Q: What does r²SCAN + transition-state theory with r²SCAN vibrations give for diplatinum silicide in I4/mmm (0.2 at% Pt above stoichiometry) (remark: this method missed its lab check on diffusion in compounds; a lower path may exist)?
A: The activation energy for net-transport (non-tracer) diffusion of Pt along the c axis at 300 °C is 3.29 eV, the base-10 logarithm of the net-transport diffusion coefficient of platinum along [001], as distinct from its tracer value, in cm²/s at 100 °C is -43.1, the base-10 logarithm of the net-transport diffusion coefficient of platinum along [001], as distinct from its tracer value, in cm²/s at 300 °C is -27.6, the base-10 logarithm of the net-transport diffusion coefficient of platinum along [001], as distinct from its tracer value, in cm²/s at 400 °C is -23.3, the frequency factor D0 for net transport of platinum along c, as distinct from tracer diffusion is 20 cm²/s and the activation volume of the non-tracer, net-transport diffusivity of Pt in the [001] direction is 0.07 atomic volumes.

Q: What does RPBE//rev-vdW-DF2 give for MoI2 adsorbed on Mo(110) precovered with 10.7 N per nm² (1.12 nm² cell) (remark: the same calculation in rev-vdW-DF2 missed its lab check on clean surfaces; the surface itself rearranges; the layer has a lower arrangement that the search missed)?
A: The formation energy relative to Mo(s), HI(g) and H2(g) is -2.52 eV.

Q: What does ωB97M-V//r²SCAN+rVV10 give for the etch reaction GaF3(s) + 2 pyridine(g) → GaF3(py)2(g) (py = pyridine) of bulk solid GaF3 in R-3c (remark: only r2SCAN+rVV10 has a lab check's verdict)?
A: The overall reaction energy, normalized per atom removed is 0.09 eV.

Task: estimate the ωB97M-V//r²SCAN+rVV10 result for pyridine adsorbed on bare monoclinic HfO2(001) (coverage 0.95 per nm², intact) (remark: the surface is metastable, as it has a lower form; a bond of the surface opens).
Answer: E_slab+ads − E_slab − E_ads,free -2.18 eV

Q: What does r²SCAN on r²SCAN+rVV10 geometries give for the reaction Si-O + HF → Si-F + H-O of one molecule with one Si-O bond in organosilicate glass (SiCOH) with 25% of its bridges as Si-CH2-Si (Si32C16O48H32 model) (lowest obtained in a survey of bonds of the same type) (remark: the same calculation in r2SCAN+rVV10 missed its lab check on reaction energies; the glass is a bond-switching model)?
A: The net reaction energy E_rxn (reference: molecule in vacuum and empty glass matrix, negative values favorable) is -0.51 eV.

Task: estimate the r²SCAN+rVV10 result for polar orthorhombic (Pca2_1) Hf0.5Zr0.5O2, Al on 3.12% of cation sites, Y on 3.12% of cation sites, compensating O vacancies on 1.56% of O sites (zero pressure, single Hf15Zr15AlYO63 SQS realization, lowest switching path found with all atoms free to move independently, 32 f.u.) (remark: not checked against measurements).
Answer: ΔEsw (switching barrier) 25.8 meV per formula unit

Q: What does r²SCAN+rVV10 on rescaled r²SCAN geometries give for the V_Ru–C complex in ruthenium monosilicide in Pm-3m (C adjacent to 2 Si and 3 Ru) (remark: not checked against measurements)?
A: The vacancy trapping energy of interstitial carbon neglecting zero-point energy (positive when trapping is favorable) is 1.02 eV and the C–vacancy binding energy (relative to interstitial C, positive for attraction, with r2SCAN ZPE correction) is 1.02 eV.

Q: What does r²SCAN+rVV10 give for an N atom (in C12H30HfN3; bonded to 2 C and Hf; one of 3 alike) of the adsorbed product of the step O-H* + Hf(NEt2)4 → O-Hf(NEt2)3* + HNEt2 on hydroxylated α-Al2O3(0001) termination with 15.3 μ-OH/nm² (adsorbed at a surface density of 0.73 × 10¹⁴ per cm²) (remark: the product may have lower forms)?
A: The shortest N–C bond is 1.45 Å, the longest N–C bond is 1.47 Å, the internuclear distance of the nitrogen-hafnium bond is 2.07 Å and the z − z(top heavy atom of the adsorbate-free surface) is 3.1 Å.

Q: What does HSE06 (relaxed in HSE06) give for O-vacancy defect in a-In-Ga-Zn-O of metal composition In:Ga:Zn = 3:1:2 (atomic) (mean over samples, Fermi level at the conduction band minimum, against ½O2) (remark: a learned potential made the glass; not checked against measurements)?
A: The ΔEf(min) + ΔEm(long-range) for charge state +2 is 3.05 eV.

Task: estimate the PBE0-D3(BJ) result for the gas-phase reaction [Mg(tBu)2]2 → 2 Mg(tBu)2 (remark: not checked against measurements).
Answer: Δ_dissH(298 K) 125.2 kJ/mol and reaction entropy at 298 K and 1 bar 207 J/(mol K)

Q: What does ωB97M-V/C-PCM//B3LYP-D4 give for aqueous-phase Si–O bond scission in the SiO2 cluster model Si(OH)3-OSi(OH)3 by HF in the presence of HCl (1 M pre-complexed etchant, +3 explicit H2O, associative route) (remark: this method missed its lab check)?
A: The ΔG‡ at 25 °C (maximum rise in G from the reactants or any prior minimum) is 51.2 kJ/mol and the log10(k_Eyring/s⁻¹) per bond at 25 °C with 1 mol/L pre-associated etchant is 3.8.

Q: What does PBE0-D3(BJ)//ωB97X-D3(BJ) give for the gas-phase dissociative ionization e⁻ + AlH2 → AlH⁺ + H + 2 e⁻ (remark: not checked against measurements)?
A: The thermodynamic threshold energy at 0 K is 10.23 eV.

Task: estimate the rev-vdW-DF2//r²SCAN+rVV10 result for a full inhibitor layer of methanethiol (bound by MeSH → CH3S* + ½ H2) on bare W(110) (1.48 nm² cell, 8.1 molecules per nm²) (remark: r2SCAN+rVV10 missed its lab check on layers' densities and losses; its electronic state is in doubt).
Answer: average ΔE of reaction per molecule -1.88 eV and reaction energy of re-inserting the least stable molecule into the layer -0.86 eV

Q: What does r²SCAN+rVV10 on r²SCAN geometries give for the recoil ejection of As from the surface of clean In0.5Ga0.5As(110) (kick along the outward normal to the As atom, which has 2 As-In and 1 As-Ga bonds to the surface and is outermost, 1.46 nm² cell at 0 K) (remark: not checked against measurements)?
A: The E_removal (neutral As to infinite separation, unrelaxed) is 5.38 eV.

Task: estimate the HISS result for oxygen vacancy in amorphous mixed Ga–Zn oxide, metal ratio Ga:Zn = 1:2 (156-atom cell, configuration 3, Fermi energy at the conduction band edge, ½O2 reference) (remark: a learned potential made the glass; not checked against measurements).
Answer: formation energy at the most stable site in charge state +2 4.40 eV and formation energy at the most stable site in charge state 0 3.01 eV

Q: What does LDA on r²SCAN+rVV10 geometries give for an isolated slab with 8 metal-atom layers built from bulk P21/c ZrO2 in the (111) orientation (in-plane cell optimized, areas taken as A0 (as cut), no surface passivation) (remark: not checked against measurements)?
A: The γ_surf (mean of both faces) is 1.43 J/m², the energy with respect to the bulk monoclinic (P21/c) phase is 276.1 meV per cation and the abs(E_vac(top face) − E_vac(bottom face)) is 0.00 eV.